Computed values

Crystal & Symmetry & Case & Theory & Volume [Å³ per atom] \\
\hline
TaAu & P4/nmm & uniaxial [100] strain of +1.2% & DFT (PBEsol) & 17.3 \\